Calculated properties

Compound	Symmetry	Case	Functional	Remark	Result
water-solvated [CeF3(H2O)4] complex	-	distorted pentagonal bipyramidal, doublet	B3LYP-D4/C-PCM with no outer waters	-	d_min(Ce–F) 2.227 Å; longest Ce–F bond length 2.283 Å; minimum Ce–O(H2O) bond distance 2.662 Å; longest Ce–O(aqua) distance 2.796 Å
amorphous Ga-Zn oxide (Ga:Zn = 5:1)	-	Ga atom (bonded to 4 O; 2.84 Å from the defect) at an O vacancy holding two H (charge +2; as one H on metal and a hydroxyl; the missing O was bonded to 3 Ga; nearest metals Ga at 1.6 Å, Ga at 2.6 Å, Ga at 3.0 Å, Ga at 3.3 Å and Ga at 3.3 Å)	r2SCAN	not checked against measurements; a learned potential made the glass; without the cell's charged background, about 0.2 eV higher per unit of positive charge; with the core hole its sign may differ	Ga 1s XPS binding energy shift (initial-state approximation) referenced to the mean of all Ga sites in the defect-free film 0.18 eV; initial-state contribution to the Ga 1s binding energy shift, referenced to the same atom with no defect present 0.16 eV
Hf1 O4 Zr1	Pc	Ta_Hf–Al_Zr center, an ordered alloy, in its lowest form at each charge	DD-r²SCAN	its two charges lie on unlike sites or axes; not checked against measurements	(-/2-) defect level above the top of the valence band 5.74 eV; pressure coefficient of ε(-1/-2) − E_V 39 meV/GPa; pressure coefficient of the (-1/-2) transition level relative to the conduction band, as depth below the CBM -25 meV/GPa
grain-boundary diffusion of Ge along the Σ11 (113)[1-10] symmetric tilt boundary of fcc Cu	-	-	RPBE	the same calculation in r2SCAN missed its lab check	E_m of the substitutional Ge–Cu vacancy pair along [1-10] 0.37 eV; E_m of the substitutional Ge–Cu vacancy pair along [33-2] 0.76 eV
La2Si2O7 glass	-	reaction Si-O + HF → Si-F + H-O of one molecule with one Si-O bond, at one 1.66 Å bond picked as typical, with the attacked Si bonded to 4 O, and the leaving O to 2 Si at an angle of 118° to the bond	r²SCAN on r²SCAN+rVV10 geometries	barely checked against measurements; a learned potential made the glass; other bonds change too; probably about 0.2 eV too low, to judge by coupled cluster on molecules; the search is unsure in glasses with a metal; the highest of 2 saddles; the attacked bond doesn't fully break	transition state energy E_TS (referenced to the free gas and pristine glass) 0.75 eV
rhombohedral LaAlO3	R-3c	interstitial Ca diffusion, path: the lowest for long-range travel along one line, charge +2	HSE06	rough, as the host's stress is far from linear; a rival form or path lies close; an unconfirmed saddle; not checked against measurements	lowest eigenvalue of the saddle-point elastic dipole tensor relative to the orientation-averaged ground state (positive for lattice expansion) -13.2 eV; ΔP_2 (ΔP_1 ≤ ΔP_2 ≤ ΔP_3), principal values of the saddle-point elastic dipole minus the orientation-averaged ground-state dipole, positive = expansive -1.6 eV; largest principal value of the saddle-point elastic dipole tensor relative to the orientationally averaged ground-state dipole tensor (positive for lattice expansion) 26.9 eV
adsorbate-free W(110)	-	O atom (bonded to 3 W of the surface) of the adsorbed product of the step OH* → O* + H* (earlier: OH is adsorbed alone), coverage 0.88 per nm²	r²SCAN ΔSCF on r²SCAN+rVV10 geometries	its lab check passed, but had no case like this; the product may have lower forms	BE(O 1s) relative to the Fermi edge with single-line experimental calibration 530.48 eV
orthorhombic Si2 Ti1	Cmcm	Ag diffusion by exchange with a vacancy, on Ti's site, paired with a vacancy of Ti, axes a < c < b	RPBE on r²SCAN geometries	not checked against measurements; an upper bound; activation energies built on it missed their lab check	energy barrier for migration parallel to [001] 4.01 eV; upper bound on the migration barrier within the (010) plane 4.95 eV; highest saddle-point energy for solute jumps, relative to the most stable solute–vacancy pair 2.92 eV